Computed values

1. Al in Fm$\bar{3}$m, Cr_Al at the ISF on the (111) plane: r2SCAN (remark: not checked against measurements; the reference site may not be converged) segregation energy (on the site nearest the fault plane, negative if bound) 0.019 eV, segregation energy (on the lowest site near the fault, negative if bound) -0.015 eV
2. amorphous Al2O3 with 7.2 OH per nm², inhibitor layer of 2,2,6,6-tetramethyl-3,5-heptanedione (enol) (bound by Hthd + OH* → C11H19O2* + H2O), 1.11 nm² cell: r²SCAN+rVV10 (remark: this method missed its lab check on layers' densities and losses; one patch of a glass that a learned potential made; the slab has a lower form) saturation coverage (until sites run out or further molecules gain over 1.0 eV less than the first) 1.8 molecules per nm²
3. β-Si3N4 in P63/m, Sn on Si's site, neutral, 1e20 defects/cm³: HSE06 (partly with r²SCAN force constants) + T-matrix and Boltzmann transport (remark: the same calculation in r2SCAN missed its lab check; this method makes the pure crystal's conductivity far too high) mean phonon-defect scattering rate (2 THz) 3.4 ns⁻¹, mean phonon-defect scattering rate (3 THz) 75 ns⁻¹, mean phonon-defect scattering rate (4 THz) 390 ns⁻¹, mean phonon-defect scattering rate (6 THz) 130 ns⁻¹, mean phonon-defect scattering rate (8 THz) 140 ns⁻¹, mean phonon-defect scattering rate (12 THz) 120 ns⁻¹
4. freestanding 2H-MoS$_2$ monolayer with one S vacancy: dielectric-dependent range-separated hybrid r²SCAN (remark: such values missed their lab check) transition level above valence band (+1/0) 0.13 eV, transition level below conduction band (+1/0) 2.62 eV, transition level relative to the vacuum level (+1/0) -6.52 eV, transition level above valence band (0/-1) 2.06 eV, transition level below conduction band (0/-1) 0.69 eV, transition level relative to the vacuum level (0/-1) -4.60 eV